Computed values

We ran hybrid DFT (HSE06) on Zr2Fe2Al in #71 (-1.5% strain applied along the [100] axis) and found that its volume per atom is 15.9 Å3/atom.
We ran r2SCAN+rVV10 on ordered Bi2Se0.5Te2.5 in #166 (+0.8% strain applied along the [1-100] axis) (remark: without LO-TO splitting) and found that its top zone-centre optical mode is 152 cm⁻¹.
When Ca2RhAuN in #123 is calculated with DFT (r2SCAN), the mean density of states in a window of roughly ±0.2 eV centred on E_F is 0.370 states/eV per atom, the directionally averaged bare plasma frequency is 4.955 eV, the in-plane Drude plasma frequency is 2.832 eV, the free-carrier plasma energy in the c direction is 7.590 eV, the (ρλ)_avg over directions is 14.65 10⁻¹⁶ Ω m² and the resistivity–mean free path product in the basal plane is 39.70 10⁻¹⁶ Ω m².
When CuAgGeS2Te in #8 (-1.5% (010) biaxial strain) is calculated with N12, the volume per atom is 22.1 Å3/atom.